Relaxed structures from a DFT study of O2 adsorbed on GaAs(100)-(2×2), ending in As-S pairs

They can include metastable forms and reference structures, such as a clean host or a free molecule. Learned potentials proposed many of the starting structures, and made any amorphous part.

A slab (As36Ga32H4O2S4), relaxed in r2SCAN+rVV10 with the first 36 atoms held:
78
Lattice="11.2952 0 0 0 11.2952 0 0 0 30" pbc="T T F"
H 3.928 4 5
H 10.191 4.471 5
H 9.575 9.648 5
H 4.544 10.119 5
As 6.583 0.917 6.046
As 1.889 1.906 6.046
As 0.935 6.565 6.046
As 7.536 7.554 6.046
As 3.643 3.648 6.442
As 10.476 4.823 6.442
As 9.291 9.296 6.442
As 4.828 10.471 6.442
Ga 2.82 0.202 7.57
Ga 5.652 2.622 7.57
Ga 0.201 2.829 7.589
Ga 2.623 5.642 7.589
Ga 8.467 5.849 7.57
Ga 0.004 8.27 7.57
Ga 5.848 8.477 7.589
Ga 8.271 11.29 7.589
As 9.883 1.412 8.9
As 7.059 4.236 8.859
As 4.236 7.059 8.9
As 1.412 9.883 8.859
As 4.236 1.412 9.121
As 9.883 7.059 9.121
As 1.412 4.236 9.159
As 7.059 9.883 9.159
Ga 0 0 10.432
Ga 5.648 0 10.432
Ga 2.824 2.824 10.432
Ga 8.471 2.824 10.432
Ga 0 5.648 10.432
Ga 5.648 5.648 10.432
Ga 2.824 8.471 10.432
Ga 8.471 8.471 10.432
As 1.453 1.364 11.836
As 6.997 1.496 11.844
As 9.797 4.309 11.828
As 7.094 7.008 11.85
As 9.954 9.825 11.838
As 4.189 9.899 11.838
As 4.299 4.187 11.853
As 1.398 7.096 11.865
Ga 8.487 0.021 13.043
Ga 11.252 2.842 13.048
Ga 2.872 5.636 13.148
Ga 5.604 8.422 13.136
Ga 8.441 5.641 13.429
Ga 0.033 8.478 13.415
Ga 2.814 11.245 13.367
Ga 5.648 2.867 13.458
As 7.059 9.909 14.348
As 9.874 1.429 14.392
As 1.368 4.234 14.392
As 4.274 6.999 14.567
As 4.226 1.343 14.841
As 9.881 7.074 14.882
As 1.427 9.893 14.923
As 7.062 4.276 14.999
Ga 2.435 2.688 15.908
Ga 11.167 0.232 16.027
Ga 8.331 8.707 15.99
Ga 5.894 11.184 16.033
Ga 8.595 2.61 16.057
Ga 0.199 5.543 16.064
Ga 2.946 8.271 16.121
Ga 5.801 6.092 16.252
O 3.565 4.062 16.658
S 10.431 3.681 17.236
S 9.382 10.479 17.209
S 4.846 9.398 17.259
As 7.697 0.803 17.552
As 0.744 1.993 17.566
As 1.734 6.708 17.631
As 6.666 7.944 17.629
S 3.392 4.962 17.904
O 4.728 5.719 17.887
